Formula & Space group & Case & Functional & Result \\
\hline
hexagonal Ni₂Si & - & - & r2SCAN meta-GGA & blueshift of the highest-frequency Raman-active mode under 1% linear compression 19.9 cm⁻¹ \\
Ta2O3Cl3 & Ibam & - & HSEsol & V/N 24.3 Å³/atom \\
Gd₂Hf₄O₁₁ & Cm & - & r2SCAN meta-GGA & theoretical density 9.64 g/cm^3; decomposition energy ΔEd (compound minus competing phases) -14 meV atom⁻¹; E_coh 7.62 eV atom⁻¹ \\
C₂CaF₂K₂O₆Pb & Pmm2 & - & rev-vdW-DF2 & ΔEf -2.21 eV atom⁻¹ \\
LuO₃Sc & P6₃cm & - & PBE0 & ion-clamped dielectric constant 3.75; frequency of the lowest Γ-point optical mode 64 cm⁻¹; highest zone-centre phonon wavenumber with the longitudinal-optical (LO) correction 718 cm⁻¹ \\
B₂NiO₆Zr(011̄2) slab & R3̄ & - & r2SCAN+U & surface energy 0.98 J m-2 \\
KMo₂NaO₄ & C2/m & - & r2SCAN+U & V/N 12.9 Å³/atom \\
Mo2FeAl4B2 & Pmmn & - & r2SCAN meta-GGA & ΔEf -0.40 eV atom⁻¹ \\
ScSe₂Tb(1 0 1) slab & C2/m & - & r2SCAN meta-GGA & WF 2.57 eV \\
AsBi₂In₂Na₂Sb₅ & Pm & - & HSE06 hybrid DFT & computed minimum vertical gap between the valence and conduction bands 0.59 eV \\
Ca₂HfO₄ & Pbam & temperature: 300 & HSE06 hybrid DFT & κph at 300 K along the most thermally conductive direction, from the BTE at the HSE06 level 13.97 W/mK; mean lattice contribution to the thermal conductivity at 300 K with all elements monoisotopic (Boltzmann equation, HSE06) 8.69 W/mK; relative weight of the four-phonon channel in the scattering of phonons that carry heat, from HSE06-based Boltzmann transport at 300 K 5.9 %; Λ at κ_cum/κL = 0.5 (HSE06 phonon BTE, 300 K) 23.0 nm; aa component of the lattice thermal conductivity tensor at 300 K (phonon Boltzmann equation, DFT-HSE06) 6.22 W/mK; lattice contribution to the thermal conductivity along b at 300 K (Boltzmann transport, HSE06 hybrid functional) 5.68 W/mK \\
CsIrPtTe₃ & C2/m & - & r2SCAN meta-GGA & V/N 31.4 Å³/atom \\
CI₂Zr₂ & P3̄m1 & - & r2SCAN+D4 & computed bandgap energy 0.00 eV \\
modified-fluorite O₂Ru & - & - & r2SCAN meta-GGA & total magnetic moment per atom 0.00 μB/atom \\
Ag₂CdSiTe₄ & I4̄2m & temperature: 300 & Boltzmann equation in r2SCAN+rVV10 & isotropic average of the lattice thermal conductivity tensor at 300 K (Boltzmann transport, r2SCAN meta-GGA) 0.73 W/mK; lattice thermal conductivity along the least conductive direction at 300 K (BTE, r2SCAN) 0.61 W/mK; κL,max/κL,min at 300 K (r2SCAN, BTE) 1.30; mean relative spectral width of the phonon modes at 300 K from Boltzmann transport theory at the r²SCAN level 5.42 %; relative coherence contribution to the lattice thermal conductivity at 300 K (BTE, r2SCAN) 14.00 % \\
Be₁₅LiPd₂ & P3m1 & - & r2SCAN meta-GGA & ΔEf -0.19 eV atom⁻¹ \\